Simulation summary

Formula	Symmetry	Case	Functional	Remark	Result
BaCaF6Mg	P-31c, #163	(10-12) surface, terminated by F over 2 F	r2SCAN meta-GGA	-	specific surface energy 0.5 J/m^2
ordered Hg0.5Zn0.5S	P-4m2, #115	Hg-on-Zn antisite (Hg_Zn), at the allowed chemical potentials that minimize its formation energy	r²SCAN with HSE06 band edges	-	E_form (EF at midgap) 0.09 eV
LaRh3	R-3m	neutral Rh vacancy, site 6c at 0 0 0.33, Rh-rich	r2SCAN meta-GGA	-	unrelaxed E_form 1.13 eV; change in net magnetisation 0.0 Bohr magnetons
brookite (titanium dioxide)	-	(0 1 0) surface, terminated by O over Ti	r2SCAN meta-GGA	-	half the trace of the surface stress tensor (tensile positive) -2.0 N/m
Ge3V5	P63/mcm, #193	(10-11) surface, terminated by a half-occupied layer of V over Ge, V, VGe, V, Ge, 2 V and Ge	r2SCAN meta-GGA	-	local magnetic moment of the topmost V atoms 1.29 Bohr magnetons
1T-ZrS2	P-3m1	P on S's site	r²SCAN+rVV10 with HSE06 band edges	-	zero-phonon line for electron capture in charge state 0 1.11 eV; dFC (electron capture, initial charge state 0) 0.46 eV; mean phonon energy Eph for capture of an electron by the 0 charge state 30 meV; lower limit on the Huang–Rhys factor for electron capture by a center of charge 0 15.2; classical NMP barrier (e⁻ capture, initial charge state 0) 0.23 eV; emission peak energy for radiative electron capture in charge state 0 0.65 eV
ordered InAs0.5P0.5	I-42d, #122	Ni atom occupying an In lattice site (Ni_In)	r²SCAN+rVV10 with HSE06 band edges	-	charge-state transition level (0/-) referenced to the VBM 0.47 eV; charge-state transition level (0/-) under the CBM 0.43 eV
anorthite (CaAl2Si2O8)	P-1	Al on Ca's site, site 2i at 0.19 0.08 0.08	r²SCAN with HSE06 band edges	-	charge-state transition level (+/0) referenced to the VBM 5.10 eV; charge-state transition level (+/0) under the CBM 1.63 eV; charge-state transition level (0/-) referenced to the VBM 5.26 eV; charge-state transition level (0/-) under the CBM 1.46 eV
cobalt diphosphide	P21/c, #14	(0 1 0) surface, terminated by P over Co, from the bulk band edges	r2SCAN meta-GGA	-	electron affinity (EA) 5.1 eV
Cl9Rb3Sc2	R-3c, #167	(10-11) surface, terminated by Cl (out of RbCl3) over RbCl2 (out of RbCl3), Sc, Cl, RbCl, Cl, Sc, RbCl3, RbCl3 and Sc	r²SCAN+rVV10	-	specific surface energy 0.2 J/m^2
As2CuY	P4/nmm, #129	(1 0 2) surface, terminated by CuAs over Y	r2SCAN meta-GGA	-	Cu surface-atom displacement along the outward normal, referenced to the slab center -0.36 Å; As surface-atom displacement along the outward normal, referenced to the slab center 0.02 Å
Fe11Si	Cmmm	(100) surface, ending in Fe11Si over Fe11Si	r2SCAN meta-GGA	-	specific surface energy 2.5 J/m^2
GdxY1−xVO3 (x = 0.25)	Pnma, #62	random mixed crystal	r²SCAN+U	-	average Gd–O nearest-neighbor distance 2.45 Å; average Y–O nearest-neighbor distance 2.43 Å
Bi8Se9	R-3m, #166	single calcium impurity atom	r²SCAN+rVV10	it replaces Bi; with a chemical potential of 0.0 eV for the replaced atom	ΔH_sol (elemental solute reference) -3.79 eV
zinc-blende ZnS	F-43m	interstitial H next to interstitial H	HSE06 hybrid DFT	-	charge-state transition level (2+/0) referenced to the VBM 0.68 eV; charge-state transition level (2+/0) under the CBM 2.69 eV
sillimanite (Al2O5Si)	-	-	r²SCAN with HSE06 band edges	only lower bounds	p-type limit of EF − EV 1.83 eV; n-type pinning energy below the conduction band minimum 1.60 eV
Ta2V0.25Fe0.75O6	P42/mnm	random alloy	HSE06 hybrid DFT	-	calculated band gap 1.6 eV
AlB6Ba7O18	R-3, #148	(10-11) surface, terminated by Ba over 2 O and, on the other side, terminated by B over O	r2SCAN meta-GGA	-	averaged surface energy E_surf 0.70 J/m^2; isotropic part of the mean tensile surface stress 0.4 N/m
CrNdOSe2	C2/m, #12	(2 0 -1) surface, terminated by Se over Nd and, on the other side, terminated by Se over Cr	r2SCAN meta-GGA	-	averaged surface energy E_surf 0.72 J/m^2; isotropic part of the mean tensile surface stress 0.9 N/m
GeO2V	R-3m, #166	(10-11) surface, terminated by a half-occupied layer of Ge over O	r2SCAN meta-GGA	-	half the trace of the surface stress tensor (tensile positive) 0.2 N/m
ZrTiTe4	C2/m	-	r²SCAN+rVV10	-	energy of exfoliation 21.9 meV Å⁻²; energy cost per atom of exfoliating a layer 96 meV/atom; E_exf (lower-energy stacking) 22.1 meV Å⁻²; single-layer electronic density of states at the Fermi energy 0.35 per eV per atom; monolayer WF 4.98 eV
Fe2PdAl3	P4/mmm	(100) surface, ending in Fe2Pd over 3 Al and, on the other side, ending in 3 Al over Fe2Pd	r2SCAN meta-GGA	-	averaged surface energy E_surf 2.13 J/m^2; isotropic part of the mean tensile surface stress 2.1 N/m
AgBiZn	C2/m, #12	-	r²SCAN+rVV10	-	DOS at EF with SOC 0.28 per eV per atom
CaCo2Ge2	I4/mmm, #139	neutral vacant Ge site (Vac_Ge), in the germanium-rich limit	r2SCAN meta-GGA	-	unrelaxed E_form 3.31 eV; change in net magnetisation 4.5 Bohr magnetons
Sr2MgH6	P-3m1	Sc on Mg's site, in equilibrium with the phases into which the crystal would decompose	r²SCAN with HSE06 band edges	further charges may be stable	E_form (EF at midgap) 0.12 eV
Heusler Pd2ScSn	-	(1 1 0) surface, terminated by Pd2ScSn over Pd2ScSn	r2SCAN meta-GGA	-	half the trace of the surface stress tensor (tensile positive) 2.3 N/m
AgGaSiSe4	I-4	Sr on Ag's site	r²SCAN+rVV10 with HSE06 band edges	-	charge-state transition level (+/-) referenced to the VBM 2.02 eV; charge-state transition level (+/-) under the CBM 0.62 eV
ordered Sc0.125Ga0.875N	Cm, #8	(0 0 1) surface, terminated by Ga2N2 over Ga2N2 and ScGaN2, from the bulk band edges	HSE06 hybrid DFT	-	valence band maximum below the vacuum level 6.4 eV
Fe2Si	P-62m	(11-21) surface, ending in 2 Si over 2 Fe	r2SCAN meta-GGA	-	vacuum work function 4.8 eV
Au2BaS2	I41/amd, #141	(1 0 3) surface, terminated by a half-occupied layer of Au over S, from the bulk band edges	r²SCAN+rVV10	-	valence band maximum below the vacuum level 4.9 eV
AlC2Ta3 MAX phase	-	(10-11) surface, terminated by C over AlC	r2SCAN meta-GGA	-	vacuum work function 4.9 eV
Zn2TeSe	Cm	interstitial Te	r²SCAN+rVV10 with HSE06 band edges	-	charge-state transition level (2+/+) referenced to the VBM 0.36 eV; charge-state transition level (2+/+) under the CBM 1.74 eV; charge-state transition level (+/0) referenced to the VBM 0.41 eV; charge-state transition level (+/0) under the CBM 1.69 eV